Calculated properties

Calculations on Ga2NP [P-4m2] with PBE yield an elastic modulus C44 of 81.60 GPa.